Calculations on the gas-phase reaction RuOF4 → RuOF3 + F with a collision-limit estimate on ωB97M(2)//PBE0-D3(BJ) with Lindemann falloff (remark: not checked against measurements) yield a log10 of an upper bound on the rate constant in s⁻¹ (300 °C, in 100 Pa of N2) of -9.9.
Calculations on the gas-phase reaction Al(CH2CHCH2)Cl2 → AlHCl2 + CH2CCH2 with transition-state theory on CCSD(T)//PBE0-D3(BJ) with Lindemann falloff (remark: the same calculation in ωB97M-V missed its lab check on main-group rates; a bond opens before this saddle, over an unknown barrier) yield a log10 of an upper bound on the rate constant in s⁻¹ (300 °C, in 100 Pa of N2) of -5.2.
With a collision-limit estimate on PBE0-D3(BJ) with Lindemann falloff, we obtain for the gas-phase reaction Al(C2H5)2(hfac) → Al(C2H5)2 + hfac (hfac: hexafluoroacetylacetonate) (remark: not checked against measurements) a log10 of an upper bound on the rate constant in s⁻¹ (300 °C, in 100 Pa of N2) of -29.8.
Calculations on the gas-phase reaction AlH2(CH3CH(CH3)O) → AlH(CH3CH(CH3)O) + H with a collision-limit estimate on PBE0-D3(BJ) with Lindemann falloff (remark: not checked against measurements) yield a log10 of an upper bound on the rate constant in s⁻¹ (300 °C, in 100 Pa of N2) of -13.6.
With a collision-limit estimate on CCSD(T)//PBE0-D3(BJ) with Lindemann falloff, we obtain for the gas-phase reaction CH3C(CH2)NCH2 → CH3CCH2 + CH2N (remark: not checked against measurements) a log10 of an upper bound on the rate constant in s⁻¹ (300 °C, in 100 Pa of N2) of -12.9.
With a collision-limit estimate on ωB97M(2)//PBE0-D3(BJ) with Lindemann falloff, we obtain for the gas-phase reaction BH2N(CH3)2 → BH2N(CH2)(CH3) + H (remark: not checked against measurements) a log10 of an upper bound on the rate constant in s⁻¹ (300 °C, in 100 Pa of N2) of -18.6.
With a collision-limit estimate on ωB97M-V//PBE0-D3(BJ) with Lindemann falloff, we obtain for the gas-phase reaction Al(dmap)I2 → AlI2 + dmap (dmap: 1-dimethylamino-2-propoxide) (remark: not checked against measurements) a log10 of an upper bound on the rate constant in s⁻¹ (300 °C, in 100 Pa of N2) of -32.2.
Calculations on the gas-phase reaction CH3CCC(CH3)O → CH3C(O)CCCH2 + H with a collision-limit estimate on CCSD(T)//PBE0-D3(BJ) with Lindemann falloff (remark: not checked against measurements) yield a log10 of an upper bound on the rate constant in s⁻¹ (300 °C, in 100 Pa of N2) of -17.8.
Calculations on the gas-phase reaction SiF2I2 → SiF2I + I with a collision-limit estimate on ωB97M-V//PBE0-D3(BJ) with Lindemann falloff (remark: not checked against measurements) yield a log10 of an upper bound on the rate constant in s⁻¹ (300 °C, in 100 Pa of N2) of -12.1.
With a collision-limit estimate on ωB97M-V//PBE0-D3(BJ) with Lindemann falloff, we obtain for the gas-phase reaction Rh2Cl2(PF3)4 → Rh2Cl2(PF3)3 + PF3 (remark: not checked against measurements) a log10 of an upper bound on the rate constant in s⁻¹ (300 °C, in 100 Pa of N2) of 1.2.
Calculations on the gas-phase reaction Rh(EtCp)(cod) → Rh(CH3)(cod) + cyclo[C(CH2)CHCHCHCH] (cod: 1,5-cyclooctadiene) with transition-state theory on PBE0-D3(BJ) with Lindemann falloff (remark: the same calculation in ωB97M-V missed its lab check on main-group rates; the saddle lies below the separated products; a bond opens before this saddle, over an unknown barrier) yield a log10 of an upper bound on the rate constant in s⁻¹ (300 °C, in 100 Pa of N2) of -11.8.
Calculations on the gas-phase reaction SiCl3OCH3 → SiCl3O + CH3 with a collision-limit estimate on PBE0-D3(BJ) with Lindemann falloff (remark: not checked against measurements) yield a log10 of an upper bound on the rate constant in s⁻¹ (300 °C, in 100 Pa of N2) of -17.8.
Calculations on the gas-phase reaction Nb((CH3)3CN)(N(CH3)2)3 → Nb((CH3)3CN)(N(CH3)2)2 + N(CH3)2 with a collision-limit estimate on PBE0-D3(BJ) with Lindemann falloff (remark: not checked against measurements) yield a log10 of an upper bound on the rate constant in s⁻¹ (300 °C, in 100 Pa of N2) of -10.4.
Calculations on the gas-phase reaction WO2 → WO + O with a collision-limit estimate on PBE0-D3(BJ) with Lindemann falloff (remark: not checked against measurements; spin-orbit coupling is treated only roughly; a ground state's spin is unsure) yield a log10 of an upper bound on the rate constant in s⁻¹ (300 °C, in 100 Pa of N2) of -49.2.
Calculations on the gas-phase reaction NbF5 → NbF4 + F with a collision-limit estimate on ωB97M-V//PBE0-D3(BJ) with Lindemann falloff (remark: not checked against measurements) yield a log10 of an upper bound on the rate constant in s⁻¹ (300 °C, in 100 Pa of N2) of -28.5.
With a collision-limit estimate on ωB97M(2)//PBE0-D3(BJ) with Lindemann falloff, we obtain for the gas-phase reaction MoCl5 → MoCl4 + Cl (remark: not checked against measurements) a log10 of an upper bound on the rate constant in s⁻¹ (300 °C, in 100 Pa of N2) of -1.0.
With a collision-limit estimate on PBE0-D3(BJ) with Lindemann falloff, we obtain for the gas-phase reaction Mo(N(CH3)2)4 → Mo(N(CH3)2)3(CH3N) + CH3 (remark: not checked against measurements) a log10 of an upper bound on the rate constant in s⁻¹ (300 °C, in 100 Pa of N2) of 4.1.
With a collision-limit estimate on r²SCAN-D4//PBE0-D3(BJ) with Lindemann falloff, we obtain for the gas-phase reaction Ni(dmap)2 → Ni(dmap) + dmap (dmap: 1-dimethylamino-2-propoxide) (remark: not checked against measurements; a ground state's spin is unsure) a log10 of an upper bound on the rate constant in s⁻¹ (300 °C, in 100 Pa of N2) of -16.7.
With a collision-limit estimate on CCSD(T)//PBE0-D3(BJ) with Lindemann falloff, we obtain for the gas-phase reaction Ru(PhEt)(chd) → Ru(chd) + PhEt (PhEt: ethylbenzene, chd: 1,3-cyclohexadiene) (remark: not checked against measurements) a log10 of an upper bound on the rate constant in s⁻¹ (300 °C, in 100 Pa of N2) of -10.7.
With transition-state theory on PBE0-D3(BJ) with Lindemann falloff, we obtain for the gas-phase reaction Ni(acac)2 → Ni(acac)(CH3) + CH3C(O)CHCO (acac: acetylacetonate) (remark: the same calculation in ωB97M-V missed its lab check on main-group rates; the saddle lies below the separated products; a ground state's spin is unsure; a bond opens before this saddle, over an unknown barrier; the products need a change of spin) a log10 of an upper bound on the rate constant in s⁻¹ (300 °C, in 100 Pa of N2) of -5.3.
Calculations on the gas-phase reaction CH3CHCHC(CH3)O → CH3CHCHCO + CH3 with a collision-limit estimate on ωB97M-V//PBE0-D3(BJ) with Lindemann falloff (remark: not checked against measurements) yield a log10 of an upper bound on the rate constant in s⁻¹ (300 °C, in 100 Pa of N2) of -12.9.
With a collision-limit estimate on r²SCAN-D4//PBE0-D3(BJ) with Lindemann falloff, we obtain for the gas-phase reaction CH3CHO → CH3 + HCO (remark: not checked against measurements) a log10 of an upper bound on the rate constant in s⁻¹ (300 °C, in 100 Pa of N2) of -14.1.
Calculations on the gas-phase reaction AlCpI2 → AlI2 + Cp with a collision-limit estimate on r²SCAN-D4//PBE0-D3(BJ) with Lindemann falloff (remark: not checked against measurements) yield a log10 of an upper bound on the rate constant in s⁻¹ (300 °C, in 100 Pa of N2) of -7.7.
Calculations on the gas-phase reaction Ru(EtCp)(dmpd) → Ru(dmpd) + EtCp (dmpd: 2,4-dimethylpentadienyl) with a collision-limit estimate on PBE0-D3(BJ) with Lindemann falloff (remark: not checked against measurements) yield a log10 of an upper bound on the rate constant in s⁻¹ (300 °C, in 100 Pa of N2) of -23.7.
Calculations on the gas-phase reaction Zn(C2H5)(acac) → Zn(C2H5)(CH3) + CH3C(O)CHCO (acac: acetylacetonate) with transition-state theory on ωB97M(2)//PBE0-D3(BJ) with Lindemann falloff (remark: the same calculation in ωB97M-V missed its lab check on main-group rates; a bond opens before this saddle, over an unknown barrier) yield a log10 of an upper bound on the rate constant in s⁻¹ (300 °C, in 100 Pa of N2) of -8.6.
Calculations on the gas-phase reaction Al(acac)(CH3)2 → Al(acac)(CH3) + CH3 (acac: acetylacetonate) with a collision-limit estimate on ωB97M-V//PBE0-D3(BJ) with Lindemann falloff (remark: not checked against measurements) yield a log10 of an upper bound on the rate constant in s⁻¹ (300 °C, in 100 Pa of N2) of -12.0.
Calculations on the gas-phase reaction CH2CHCHCHCCH → CH2CCHCHCCH + H with a collision-limit estimate on ωB97M(2)//PBE0-D3(BJ) with Lindemann falloff (remark: not checked against measurements) yield a log10 of an upper bound on the rate constant in s⁻¹ (300 °C, in 100 Pa of N2) of -19.8.
Calculations on the gas-phase reaction Al(CH3)ClI → Al(CH3)Cl + I with a collision-limit estimate on PBE0-D3(BJ) with Lindemann falloff (remark: not checked against measurements) yield a log10 of an upper bound on the rate constant in s⁻¹ (300 °C, in 100 Pa of N2) of -14.8.
Calculations on the gas-phase reaction Al(dmap)I2 → Al(CH3NCH2CH(CH3)O)I2 + CH3 (dmap: 1-dimethylamino-2-propoxide) with a collision-limit estimate on ωB97M-V//PBE0-D3(BJ) with Lindemann falloff (remark: not checked against measurements) yield a log10 of an upper bound on the rate constant in s⁻¹ (300 °C, in 100 Pa of N2) of -10.2.
Calculations on the gas-phase reaction CH3CHO → CH3CO + H with a collision-limit estimate on ωB97M-V//PBE0-D3(BJ) with Lindemann falloff (remark: not checked against measurements) yield a log10 of an upper bound on the rate constant in s⁻¹ (300 °C, in 100 Pa of N2) of -17.6.
With a collision-limit estimate on ωB97M(2)//PBE0-D3(BJ) with Lindemann falloff, we obtain for the gas-phase reaction AlH2(CH3CH(CH3)O) → AlH2 + CH3CH(CH3)O (remark: not checked against measurements) a log10 of an upper bound on the rate constant in s⁻¹ (300 °C, in 100 Pa of N2) of -26.3.
Calculations on the gas-phase reaction Al(CH3)BrCl → Al(CH3)Br + Cl with a collision-limit estimate on ωB97M(2)//PBE0-D3(BJ) with Lindemann falloff (remark: not checked against measurements) yield a log10 of an upper bound on the rate constant in s⁻¹ (300 °C, in 100 Pa of N2) of -28.3.